Calculated properties

compound & case & functional & remark & peak electron-impact TICS [Å²] & electron energy at the peak of the ionisation cross section [eV] \\
\hline
gaseous Hf(vinyl)(OMe)3 & name: trimethoxo(vinyl)hafnium & binary-encounter-Bethe (BEB) theory on Hartree-Fock orbitals with an ωB97M-V threshold & not checked against measurements; Hartree-Fock's electronic state may differ from DFT's & 21.4 & 82 \\